Within r2SCAN, YFeOSe$_2$ in C2/m, No. 12 (remark: doubtful) is found to have a highest zone-centre vibration of the computed cell of 475.9 cm⁻¹. Zr$_4$CuPd$_3$Al$_4$ in P2/m, No. 10 was studied in optB88-vdW (remark: doubtful: a missing or small moment may come from starting with too little spin, or none), where its magnetic moment equals 0.0 μB/atom. Within HSE06, LaZrPd$_2$Sb$_2$ in P$\bar{3}$m1, No. 164 is found to have a calculated band gap of 0.0 eV. wurtzite ZnSe in P63mc (-1% biaxial strain in the (11-20) plane) was studied in GW (G₀W₀@HSE06), where its calculated smallest direct gap equals 3.008 eV. In the lab, unstrained ZnSe (wurtzite, P63mc) shows a band gap of 2.8 eV. Nb$_6$W in C2/m, No. 12 was studied in r²SCAN+rVV10, where its volume equals 18 Å³/atom. Within MS-B86bl, WO2 in Fm-3m (-1% biaxial strain in the (001) plane) is found to have a density of states within about 0.2 eV of the Fermi level of 1.426 states/eV per atom, a mean Fermi velocity of 1.916 10⁵ m/s, an energy relative to the unstrained cell of 0.073 meV/atom and a mean in-plane stress, positive in tension of -0.278 GPa. Pt2Rh3Al5 in P4/mmm was studied in PBEsol, where its density of states within about 0.2 eV of the Fermi level equals 0.411 states/eV per atom. Within TASK, MgIn2GeN4 in I-42m is found to have an electron effective mass of 0.18 m_e.